NaBa3TaS6 (R-3c, no. 167), temperature: 300 K by r2SCAN+rVV10 → κL along a in a single 100 nm grain 1.2 W/m·K, b-axis lattice thermal conductivity of a single 100 nm grain 1.2 W/m·K, lattice thermal conductivity along the c axis within a single 100 nm grain 1.2 W/m·K
MgAl2VO6 (P1), at 300 K by r2SCAN+U → κL along a in a single 100 nm grain 8.8 W/m·K, b-axis lattice thermal conductivity of a single 100 nm grain 8.0 W/m·K, lattice thermal conductivity along the c axis within a single 100 nm grain 8.2 W/m·K